Simulation summary

HfW2O8 [P-3m1]
functional: rev-vdW-DF2
mean electron mass: 0.83 electron masses

CuV2Si2 [#127]
functional: DFT (LDA)
density of states within about 0.2 eV of the Fermi level: 1.090 states/eV per atom

Ga4Al2NSb5 [#6]
functional: DFT-r2SCAN
energy of formation: -0.08 eV per atom

WRu [Pm-3m]
functional: PBEsol+DMFT
largest lasting moment of a d shell in the paramagnet: 0.381 μB
largest instantaneous moment of a d shell: 1.571 μB
mass enhancement of the quasiparticles: 1.300